First-principles data

Within DFT (PBEsol), Rb2TlBr3 (No. 71) is found to have a heat of formation of -1.5 eV/atom.
ScTi3Ni8 (No. 160) was studied in SevenNet-l3i5 (machine-learned potential), where its heat of formation equals -0.4 eV/atom.
Within rVV10, La4H3FCl8 (No. 44) is found to have a heat of formation of -2.3 eV/atom.
Within DFT-LDA, KTl2F7 (Cmmm) (remark: doubtful: it includes the strain energy of another functional's geometry) is found to have a heat of formation of -2.2 eV/atom.
Within DFT (r2SCAN), HfZr2Se2Te4 (No. 8) (remark: doubtful: it includes the strain energy of another functional's geometry) is found to have a heat of formation of -1.2 eV/atom.
Within SevenNet-0 (machine-learned potential), Rh3BSn (No. 127) is found to have a heat of formation of -0.5 eV/atom.
Ce4Te3SeF4 (No. 107) was studied in SevenNet-0 (machine-learned potential), where its heat of formation equals -2.6 eV/atom.
YSc3Ru6Ni2 (No. 160) was studied in DFT (r2SCAN), where its heat of formation equals -0.4 eV/atom.
Ga2Se3 (No. 109) was studied in DFT (PBEsol), where its heat of formation equals -0.5 eV/atom. Measurements on Ga2Se3 (phase not stated) find a formation enthalpy of -406 kJ/mol.
Within vdW-DF-cx, CuAlSTe (No. 9) (remark: doubtful: it includes the strain energy of another functional's geometry) is found to have a heat of formation of -0.6 eV/atom.
Within hybrid DFT (HSE06), V3PtN (C2/m) (remark: doubtful: it includes the strain energy of another functional's geometry) is found to have a heat of formation of -0.8 eV/atom.
Sc7BiO4S8 (No. 107) was studied in r²SCAN+D3(BJ), where its heat of formation equals -2.4 eV/atom.
Within hybrid DFT (HSE06), ZrNiIr (No. 74) (remark: doubtful: it includes the strain energy of another functional's geometry) is found to have a heat of formation of -0.7 eV/atom.
Within DFT (r2SCAN), TiCo6Al5 (No. 65) is found to have a heat of formation of -0.5 eV/atom.
Ba3Os2RuRh3P6 (No. 22) was studied in DFT (PBEsol), where its heat of formation equals -1.0 eV/atom.
MgIn2CuAl3Ge2 (No. 38) was studied in DFT (PBEsol), where its heat of formation equals 0.0 eV/atom.
CsAcS2 (No. 166) was studied in SevenNet-l3i5 (machine-learned potential), where its heat of formation equals -1.9 eV/atom.
Within DFT (PBEsol), TaTi2O6 (No. 162) is found to have a heat of formation of -3.0 eV/atom.
MgGaAs (No. 5) was studied in DFT (PBEsol), where its heat of formation equals -0.3 eV/atom.
Within hybrid DFT (HSE06), Zn3SeTe2 (P63mc) is found to have a heat of formation of -0.7 eV/atom.
Within DFT (PBEsol), BeCd2SeTe2 (No. 44) is found to have a heat of formation of -0.4 eV/atom.
Sc2TiZn3 (P4/mmm) was studied in DFT (r2SCAN), where its heat of formation equals -0.3 eV/atom.
Within hybrid DFT (HSE06), Hf2Zn (I4/mmm) (remark: doubtful: it includes the strain energy of another functional's geometry) is found to have a heat of formation of -0.2 eV/atom.
Hf4IrAuSi4 (No. 83) was studied in DFT (PBEsol), where its heat of formation equals -0.9 eV/atom.
VSn3SSe7 (Cm) was studied in r²SCAN+D3(BJ) (remark: doubtful: it includes the strain energy of another functional's geometry), where its heat of formation equals -0.5 eV/atom.
Within TM, Ca3Ni7Si2 (R-3m) is found to have a heat of formation of -0.4 eV/atom.
Within DFT (r2SCAN), Zr6MnSnPb (No. 174) is found to have a heat of formation of -0.3 eV/atom.
CaY2InN (No. 123) was studied in DFT (r2SCAN), where its heat of formation equals -1.1 eV/atom.
MnFeCu4Ga6 (No. 139) was studied in DFT (r2SCAN) (remark: doubtful), where its heat of formation equals 0.0 eV/atom.
Within hybrid DFT (HSE06), MgScCu4 (No. 216) is found to have a heat of formation of -0.2 eV/atom.
ordered ZrMoSi0.75Ge0.25 (No. 6) was studied in DFT (PBEsol), where its heat of formation equals -0.7 eV/atom.
Within WC, Sc5Se4S (I4/m) (remark: doubtful: it includes the strain energy of another functional's geometry) is found to have a heat of formation of -1.8 eV/atom.